Calculated properties

CaSe(100) deposited on KTbS2(10-14) / r²SCAN+rVV10 with HSE06 band edges (remark: 4f levels left out) / VBO (CaSe relative to KTbS2): 0.656 eV / CBO (CaSe relative to KTbS2): 0.362 eV